Calculated properties

At the SOGGA level, a (10-10)-oriented film of La3Pt2NiSn3 (about 13 Å thick (on the ordered crystal's own axes), with Y for the outermost La) shows an E_vac − E_F of 3.42 eV.